Q: What does HSE06 give for V_O–H complex near the a-HfO2/a-InGaZnO4 interface (at a depth of 1.0 Å in amorphous InGaZnO4 from interface 1) (remark: one site in one model; includes a wider rearrangement of the stack; a lower structure may be missing; the passivant doesn't stay bonded at the defect; not checked against measurements)?
A: The binding energy (positive if bound) relative to interstitial H 5.8 Å into the amorphous InGaZnO4 (Fermi level at the VBM of amorphous InGaZnO4) is -0.03 eV, the binding energy (positive if bound) relative to interstitial H 5.8 Å into the amorphous InGaZnO4 (Fermi level at mid-gap of amorphous InGaZnO4) is -0.03 eV and the binding energy (positive if bound) relative to interstitial H 5.8 Å into the amorphous InGaZnO4 (Fermi level at the CBM of amorphous InGaZnO4) is -0.03 eV.